Simulation summary

At the CAM-B3LYP level, Cu4Hg2SiGeS8 (Pm) (+1% uniaxial strain along [100]) shows a calculated minimum direct band gap of 4.268 eV.
According to SevenNet-0 (machine-learned potential), SrNiCu2 (R-3m) has a lowest optical-branch frequency at the BZ center (negative for an imaginary mode) of 69.49 cm-1.
At the r2SCAN level, Cd2Hg3SSeTe3 (Cm) shows an average bond length from Cd to its 4 closest atoms of 2.727 angstrom and an average bond length from Hg to its 4 closest atoms of 2.773 angstrom.
According to HSE06, YHOSe (P21/m) (-4.5% biaxial strain in the (001) plane) has a calculated band gap E_g of 2.71 eV.
According to OFR2, Mg3W2N6 (I4/mmm) (remark: doubtful: it includes the strain energy of another functional's geometry) has a formation energy from the elements of -0.57 eV per atom.
At the r2SCAN level, IrAuCu2 (R3m) shows a D_calc of 15.43 g/cm3, a ⟨d_NN⟩ of 2.575 angstrom, a unit-cell parameter a of 2.717 angstrom, a c-axis length of 26.06 angstrom and an average Ir-site bond length (12 nearest neighbors) of 2.740 angstrom.
According to SevenNet-0 (machine-learned potential), MgCdZnS3 (R3m) (-2% uniaxial strain along [11-20]) has an E_strained − E_unstrained of 1.671 meV atom⁻¹ and an applied uniaxial stress (σ > 0 for tension) of -1.155 GPa.
According to PET-MAD-S 1.6 (machine-learned potential), MgCd3SeTe3 (Pmm2) has a bulk modulus B_0 of 39 GPa.
At the MGGAC level, InGaPSb (P3m1) (-1% biaxial strain in the (0001) plane) shows an electronic DOS in a window of about ±0.2 eV centered on the Fermi energy of 0.061 states/eV per atom.
At the PBEsol level, LaGaSe2 (P21) (at 4 GPa) shows a longest center-to-vertex distance in the Ga coordination polyhedron of 3.147 angstrom and a ΔV/V of -5.668 %.
According to vdW-DF2, Sr8BaLaZn2 (I4/mmm) has an average volume per atom of 46.1 Å³/atom.
At the PBEsol level, SrPdAg4 (P-6m2) shows an average volume per atom of 20.1 Å³/atom.
At the LDA+U level, Cd2CuZnO4 (P-42m) shows a highest spin magnetic moment among all atomic sites of 0.633 μ_B.
According to MACE-MPA-0 (machine-learned potential), LaLuSbTe (R3m) has a G_VRH of 27.22 GPa, a Young's modulus (Voigt–Reuss–Hill average) of 70.19 GPa, a c11 of 91.18 GPa, a c12 of 32.79 GPa, a c13 of 44.41 GPa and a c33 of 74.34 GPa.
According to r2SCAN, CaScTaAu2 (I-4m2) has an electronic DOS in a window of about ±0.2 eV centered on the Fermi energy of 0.982 states/eV per atom, a direction-averaged Drude plasma frequency of 1.677 eV, a basal-plane Drude plasma energy ħω_p of 1.659 eV, a Drude plasma frequency for light polarized along c of 1.713 eV, an orientationally averaged ρλ figure of merit of 44.24 10⁻¹⁶ Ω m² and a resistivity–mean free path product in the basal plane of 46.08 10⁻¹⁶ Ω m².
At the r2SCAN level, SrNiAu2 (R3m) shows an electronic DOS in a window of about ±0.2 eV centered on the Fermi energy of 0.515 states/eV per atom and a mean magnitude of the group velocity on the Fermi surface of 5.419 10⁵ m/s.
At the r2SCAN level, GdGa3O6 (R3) (-2.4% uniaxial strain along [0001]) shows an average volume per atom of 10.6 Å³/atom.
At the PET-OMat-S (machine-learned potential) level, TaNbSiC3 (P3m1) shows a formation energy from the elements of 0.08 eV per atom.
At the r2SCAN level, BaZnSiGe2 (I4mm) shows an average volume per atom of 21.8 Å³/atom.
According to HSE06, Cu2ZnPbSe4 (I-4) has a formation energy from the elements of -0.43 eV per atom.
At the PET-MAD-S 1.6 (machine-learned potential) level, Ga2Al2As3Bi (Fmm2) shows a lowest optical-branch frequency at the BZ center (negative for an imaginary mode) of 68.64 cm-1, an isotropic average of the lattice thermal conductivity tensor at room temperature of 16.64 W m⁻¹ K⁻¹ and a κ_l,avg (300 K, no isotope scattering) of 16.80 W m⁻¹ K⁻¹.
At the WC level, Nb2MoPt (Fm-3m) shows a calculated band gap E_g of 0.00 eV.
According to MACE-MPA-0 (machine-learned potential), Zr4C3O (Pm-3m) (remark: doubtful: the cell and its end members may not have kept one structure) has a mixing enthalpy with respect to Fm-3m ZrC and Fm-3m ZrO of -90.09 meV atom⁻¹.
According to r2SCAN, BaNi (P6_3/mmc) (on the lattice of BaPt) has a lowest optical-branch frequency at the BZ center (negative for an imaginary mode) of -69.41 cm-1.